Within r2SCAN on r2SCAN+rVV10 geometries, the reaction Si-O + HF → Si-F + H-O of one molecule with one Si-O bond in amorphous phase of Na$_{2}$Si$_{2}$O$_{5}$ (attack on Si with 4 O ligands, at one bond of length 1.57 Å selected for a low TS, leaving O attached to 1 Si and 3 Na at 94°, 99° and 127° relative to the bond) (remark: barely checked against measurements; a learned potential made the glass; other bonds change too; probably about 0.2 eV too low, to judge by coupled cluster on molecules; the search is unsure in glasses with a metal; includes the molecule's move from another atom, where it may react more easily; the attacked bond doesn't fully break; a higher saddle may lie on the way) is found to have an energy barrier relative to the most stable pre-reaction complex at the bond of 0.07 eV. The etch step (*O)2(*S)SiF + HF(g) + NH3(g) → (*O)2SiF2 + *SH + NH3(g) (HF breaking the Si-S back bond, with NH3 as the proton's relay; S in place of one of the site's O neighbours) on α-cristobalite SiO$_{2}$(101) at a single-silanol coverage of 4.9 groups/nm² (1.63 nm² supercell) was studied in HSE06-D3(BJ)//r2SCAN+rVV10 with a ωB97M-V cluster correction (remark: r2SCAN+rVV10 missed its lab check on barriers; a proton is already shared or passed in the adsorbed state), where its energy barrier from the adsorbed reactants to the transition state equals 1.14 eV and its overall energy barrier (largest increase from any state to a subsequent one, including desorption) equals 1.43 eV. Within HSE06-D3(BJ)//r2SCAN+rVV10, the reaction OH* + NH3 → NH2* + H2O (surface group's replacement) on OH-functionalized amorphous InGaZnO$_{4}$ (6.9 groups/nm²) (1.16 nm² surface cell) (remark: not checked against measurements; a higher saddle may lie on the way; one patch of a glass that a learned potential made; the barrier may be largely the molecule's release from another site) is found to have an E$_{a}$ (from the adsorbed state) of 0.83 eV, an energy of the activated complex with the isolated reactants taken as zero of -0.12 eV, an activation barrier for the reverse reaction, starting from the adsorbed products of 0.63 eV and an overall energy barrier including desorption (largest rise from any state to a subsequent one) of 1.20 eV. The ligand transfer O* + SOF2 → O-SOF* + F*, which hands F to a top Zn atom (originally bonded to 3 O) on bare (10-10) surface of wurtzite ZnO (surface unit cell of 1.34 nm²) was studied in HSE06-D3(BJ)//r2SCAN+rVV10 (remark: not checked against measurements), where its intrinsic activation energy (relative to the adsorbed reactant) equals 0.56 eV, its relative energy of the transition state, with the separated reactants as zero equals -0.35 eV and its transition-state energy relative to the final state, E$_{TS}$ − E$_{FS}$ equals 1.83 eV.